Compound; Space group; Case; expt.; Method; Remark; Result
PtNi7Ge5Si3; Pm; Fe substituting for Ni (site 2 of 7), 1 in 14; -; vdW-DF2; -; density of states within about 0.4 eV of the Fermi level 0.334 states/eV per atom
Ba₄SbBr₅; C2/m, No. 12; substitutional Se impurity at the Br site (3-fold site), 1 out of 15; -; DFT (r2SCAN); -; "mean distance from the doped site to its 3 nearest neighbours 3.111 Å; change in volume per atom -3.457 %"
ZrTa3Ir4Si4; Pm; Nb substituting for Ta (next to 6 Ir, 5 Si and 4 Ta), 1 in 6; -; hybrid DFT (HSE06); doubtful: it includes the strain energy of another functional's geometry; substitution energy -0.16 eV
Hf2TiCrN4; I-4m2; (100) surface, 6.6 Å film; -; r2SCAN+rVV10; -; magnetic moment 0.46 μB per atom
Ag₅Al(112̄0) slab; P3̄m1, No. 164; d_slab = 8.7 Å; -; rev-vdW-DF2; doubtful: it includes the strain energy of another functional's geometry; surface energy 1.16 J/m²
Rb2TeO2F4; I4/m; -; -; r2SCAN+D4; doubtful; hole mass (harmonic mean over directions) 5.651 m_e
stibnite antimony sulfide; -; -; band gap 1.7 eV (antimonite); DFT (LDA); -; "computed widest gap near the Fermi level 1.142 eV; computed gap between filled and empty levels 1.142 eV"
ordered Sc₀.₂In₀.₈N; I4/m, No. 87; -; -; DFT (PBEsol); -; volume 12.3 Å³ per atom
RhCo₃Sb₁₂; R3̄, No. 148; substitutional Bi impurity at the Sb site (next to 1 Co, 1 Rh and 2 Sb), 1 out of 24; -; hybrid DFT (HSE06); -; substitution energy 0.49 eV
Ti5VRh6; Immm; (001) surface, 6.0 Å film; -; BEEF-vdW; doubtful: it includes the strain energy of another functional's geometry; surface energy 2.08 J/m²
NaTl₂CrCl₆; P3̄m1, No. 164; -; -; TASK; -; largest spin moment on one atom 3.187 μB
HfS₂ (hafnium disulphide); -; substitutional Ti impurity at the Hf site in a sheet, x_Ti = 6.25%; -; rev-vdW-DF2; -; electron affinity 5.62 eV
Ca₅Ag(101) slab; P4/mmm, No. 123; d_slab = 11.0 Å; -; DFT (r2SCAN); -; surface energy 0.64 J/m²
Nb7Fe6; R-3m; (10-11) surface, 8.4 Å film; -; DFT (r2SCAN); -; "mean distance to the nearest neighbour 2.592 Å; distance between the film's outermost nuclei 7.858 Å; shortest distance between two atoms 2.403 Å"
PtTe₂ (platinum ditelluride); P3̄m1, No. 164; substitutional Nb impurity at the Pt site, x_Nb = 5.56%; -; hybrid DFT (HSE06); -; density of states within about 0.4 eV of the Fermi level 0.307 states/eV per atom
L12 NbRu₃; -; substitutional Li impurity at the Ru site, 1 out of 24; -; DFT (PBEsol); -; density of states within about 0.4 eV of the Fermi level 1.045 states/eV per atom